Gd2Be2GeO7 in No. 113 | hybrid DFT (HSE06) | calculated least direct gap: 6.31 eV | calculated band gap with spin-orbit coupling: 6.17 eV
defect chalcopyrite HgAl2S4 | hybrid DFT (HSE06) | calculated least direct gap: 3.23 eV | calculated band gap with spin-orbit coupling: 3.13 eV
wurtzite-stannite Cu2CdSiSe4 | hybrid DFT (HSE06) | calculated least direct gap: 1.58 eV | density: 5.32 g/cm³ | energy above competing phases: -23 meV/atom
LiSi2N3 in No. 36 | hybrid DFT (HSE06) | calculated least direct gap: 6.99 eV | density: 3.01 g/cm³ | energy above competing phases: -106 meV/atom
Mg2CdZnS4 in No. 121 | hybrid DFT (HSE06) | calculated least direct gap: 3.46 eV | calculated band gap with spin-orbit coupling: 3.43 eV
YInSe3 in No. 62 | hybrid DFT (HSE06) | calculated least direct gap: 1.75 eV | calculated band gap with spin-orbit coupling: 1.73 eV
Sc11Ga20OsO48 in No. 1 | hybrid DFT (HSE06) | calculated least direct gap: 2.99 eV
Sr12Al14O33 in I-4 | hybrid DFT (HSE06) | calculated least direct gap: 2.84 eV | calculated band gap with spin-orbit coupling: 2.82 eV
ZnV3O8 in No. 45 | hybrid DFT (HSE06) | calculated least direct gap: 2.90 eV
Ga2ZrI6 in No. 148 | hybrid DFT (HSE06) | calculated least direct gap: 1.75 eV
zinc thiogallate in No. 111 | hybrid DFT (HSE06) | calculated least direct gap: 3.17 eV
In2TeS4 in I4/m | hybrid DFT (HSE06) | calculated least direct gap: 2.71 eV